Formula & Space group & System & Functional & Result & measured \\
\hline
MnNiN2 & I-42d & Zn substituting for Ni, 1 in 8 & DFT (r2SCAN) & mean density of states in a window of roughly ±0.4 eV centred on EF 0.665 states/eV per atom & - \\
monoclinic Al₂In₅P₄Sb₃ & Cm & neutral indium antisite on the aluminum site (InAl) (next to 4 P), 42-atom supercell, elemental reference states & PET-MAD-S 1.6 (machine-learned potential) & formation energy E_f 0.24 eV & - \\
baddeleyite-type TiO₂ & P2₁/c & titanium-site tellurium (TeTi), 1/16 substitution & r²SCAN+rVV10 & calculated max. energy gap near EF 1.603 eV; calculated HOMO-LUMO gap 1.603 eV & undoped TiO2 (phase not stated): band gap = 3.0 eV (bulk) \\
trigonal WTa₃Zr₂C₆ & P-3m1 & neutral zirconium vacancy (VZr), 36-atom supercell, elemental reference states & DFT (PBEsol) & formation energy E_f 6.38 eV & - \\